Computed values

| crystal | symmetry | system | theory | remark | result |
|---|---|---|---|---|---|
| tetragonal (P42/nmc) ZrO2 with Ca on 6.25% of the cation sites and Ta on 12.5% of the cation sites | - | stress-free, one quasi-random Zr26Ta4Ca2O64 cell | DFT-PBEsol | not checked against measurements | shortest cell edge in the pseudocubic setting 5.068 Å; intermediate edge length of the pseudocubic cell 5.079 Å; long-axis lattice parameter of the pseudocubic cell 5.180 Å |
| surface reaction AlI3(ads) → AlI2(ads) + I(ads) on Al/Ir-terminated IrAl(110) initially covered with CH2CHCH2 at 2.9 per nm² | - | 1.02 nm² cell | harmonic transition-state theory on rev-vdW-DF2 | this method missed its lab check on clean surfaces' barriers; the saddle has no imaginary mode on a rigid slab; may be too fast, as any rise to the separated fragments isn't counted | lg(k_fwd/s⁻¹) at 200 °C 10.0; lg(k_fwd/s⁻¹) at 300 °C 10.5; lg(k_fwd/s⁻¹) at 400 °C 10.8; log10(s_r) at 300 °C, with s_r the reactive sticking coefficient without blocking by the layer 0.0 |
| amorphous In-Ga-Zn oxide (In:Ga:Zn = 1:2:1) | - | nearest metal to an H on metal at interstitial H (charge -1) | r2SCAN ΔSCF | not checked against measurements; a learned potential made the glass; without the cell's charged background, about 0.2 eV higher per unit of positive charge; most sites include a lasting rearrangement of the glass; most sites probably have a lower form | Zn 2p BE shift vs. the defect-free film's Zn mean (lowest of 12 Zn sites) -0.47 eV; maximum ΔE_B(Zn 2p) over 12 Zn-occupied sites, referenced to the mean for Zn in the defect-free film 0.46 eV; mean core-level binding-energy shift ΔE_B of Zn 2p (9 sites bonded to 3 O and 1 H, zero at the Zn average of the defect-free film) 0.00 eV; mean core-level binding-energy shift ΔE_B of Zn 2p (3 sites bonded to 4 O and 1 H, zero at the Zn average of the defect-free film) -0.11 eV |
| Al(CH3)3* → Al(CH3)2* + CH3* on Ru(0001) precovered with 9.8 O atoms/nm² | - | 1.02 nm² cell | optB88-vdW//rev-vdW-DF2 | the same calculation in rev-vdW-DF2 missed its lab check on clean surfaces' barriers; any barrier to entering the layer is left out; no saddle, as the path falls straight to the products; the top lies below the separated reactants or products | E_a,app along the proposed path (gas-phase reactant as reference) -1.60 eV |
| initially bare Ir(100), after adsorbing 13.6 Br per nm² | - | 1.18 nm² cell | RPBE//r2SCAN+rVV10 | a rebuilt layer, which a real surface needn't reach; r2SCAN+rVV10 missed its lab check on level shifts | work function 5.70 eV; ΔWF vs. unmodified surface 0.30 eV |
| (101) surface of α-cristobalite SiO2 with 4.9 Q³ silanols/nm² | - | band of the O-H stretch of weakly hydrogen-bonded OH bonded to Ru and Si (one mode per cell) at the reacting site after the step O-Ru(EtCp)* + N2H4 → O-Ru(NHNH2)* + EtCpH (earlier: Ru(EtCp)(dmpd) binds at O-H and loses dmpd as Hdmpd; dmpd = 2,4-dimethylpentadienyl), 1.6 nm² cell | r2SCAN+rVV10 | the product may have lower forms | average length of the bonds undergoing the stretching vibration 0.974 Å; Cartesian interatomic force constant along the bond 44.6 eV/Å²; hydrogen-bonded H···O separation 2.21 Å |
| (0001) surface of β-Si3N4 covered with NH2 (6.0 nm⁻²) and NH (6.0 nm⁻²) | - | reaction N-Ti(NH2)2(NMe2)* + NH3 → N-Ti(NH2)3* + HNMe2 (co-reactant's ligand exchange; following N-H* + Ti(NMe2)4 → N-Ti(NMe2)3* + HNMe2 and then N-Ti(NMe2)3* + NH3 → N-Ti(NH2)(NMe2)2* + HNMe2 and then N-Ti(NH2)(NMe2)2* + NH3 → N-Ti(NH2)2(NMe2)* + HNMe2; the grafted Ti is bonded to one NH of the surface), 1.50 nm² cell | HSE06-D3(BJ)//r2SCAN+rVV10 with a CCSD(T) cluster correction | r2SCAN+rVV10 missed its lab check on barriers | activation energy from the adsorbed state 1.10 eV; barrier height measured from the separated reactants 0.55 eV; E_a,rev (from adsorbed products) 0.47 eV; overall activation energy (maximum energy increase from any state to any later state, including desorption) 1.10 eV |
| indium zinc oxide (amorphous, 5 In per 1 Zn) | - | H atom (neighbours In at 1.78 Å (which has 5 O), In at 2.27 Å (5 O); nearest O at 2.46 and 2.52 Å) at interstitial H (charge -1; as H on metal; nearest metals In at 1.8 Å, In at 2.3 Å, In at 2.5 Å, In at 3.1 Å and In at 3.1 Å) | HSE06 on r2SCAN geometries | such values missed their lab check, which had only other elements; a learned potential made the glass; usually not the lowest form at this charge; includes a lasting rearrangement of the glass | ²H quadrupole coupling constant C_Q 0.053 MHz; quadrupole asymmetry parameter η 0.32 |
| IrSi (iridium monosilicide) | Pnma | MnP-type structure, axes b < a < c, in shear on (101) along [010], other stresses relaxed | DFT-r2SCAN | past the first instability in r2SCAN | separation of the iridium–silicon neighbours most extended by the load when sheared to 17.5% strain 3.153 Å; separation of the iridium–silicon neighbours most extended by the load when sheared to 21% strain 3.322 Å |
| GaSb (gallium antimonide) | F-43m | Zn_i at the 30° Sb-core Shockley partial, Burgers vector 1/6⟨112⟩, line along ⟨110⟩, glide plane (111), core structure: glide set, with its core atoms paired along the line, one defect per 17.3 Å of line | DFT-r2SCAN | - | nearest-neighbour distance of Zn in the bulk, charge state 0 2.57 Å; Löwdin charge of Zn in the bulk, charge state 0 1.18 e; defect-induced volume change upon relaxation in the bulk, charge 0 15.6 Å³ |
| w-aluminum nitride | - | scandium dopant on an aluminum site neighboring a silicon dopant on an aluminum site, charge -1 | DFT-r2SCAN | - | N Bader charge (one atom, 1.5 Å from the defect center) -2.28 e; Al Bader charge (one atom, 2.4 Å from the defect center) 2.38 e; q_Bader(N) at 2.5 Å from the defect centre (mean of 2 atoms, lower-valued of 2 distinct sets there) -2.39 e; mean net Bader charge of 2 nitrogen atoms located 2.5 Å from the center of the defect (algebraically higher of 2 site types there) -2.28 e; Al Bader charge (one atom, 2.7 Å from the defect center) 2.39 e; Al Bader charge (one atom, 2.8 Å from the defect center) 2.40 e |
| gallium zinc oxide (amorphous, 1 Ga per 2 Zn) | - | H atom (of a hydroxyl; nearest O at 0.979 and 1.85 Å; its O has Ga at 1.90 Å (which has 4 O), Ga at 2.24 Å (5 O), Zn at 2.28 Å (4 O)) at interstitial H (charge +1; as a hydroxyl; nearest metals Ga at 2.4 Å, Zn at 2.5 Å, Zn at 2.5 Å, Zn at 2.7 Å and Zn at 2.7 Å) | DFT-r2SCAN | such values missed their lab check, which had only other elements; a learned potential made the glass; includes a lasting rearrangement of the glass | ²H quadrupole coupling constant C_Q 0.247 MHz; quadrupole asymmetry parameter η 0.06 |